rev-vdW-DF2 gives AlI3* dissociation to AlI2* and I* on the Al/Sc-terminated Al3Sc(111) surface at a preadsorbed Br coverage of 7.7 nm⁻² (supercell area of 1.16 nm²) a transition-state Al–I bond length for the bond being broken of 3.91 Å, an imaginary frequency of the transition state (magnitude, rigid slab) of 13 1/cm, a q_Bader(ads) at the TS of 0.43 e and a ZPE correction to E_a,fwd of -0.01 eV.